First-principles data

Calculations on Mg3Pb4S3Se4 (space group R3m) (+3.38% shear strain between [11-20] and [0001]) with HSE yield a theoretical smallest direct gap of 1.379 eV.

Calculations on LiH3NI (space group P21) with HSE06+D3 yield a theoretical band gap of 5.18 eV.

With GGA-PBEsol, we obtain for Ag3Cd (space group Pm-3m) a volume of 17.4 Å³ per atom.

With r2SCAN+D3(BJ)-ATM, we obtain for Pd4Cu3Sn2 (space group C2/m) a volume of 14.8 Å³ per atom.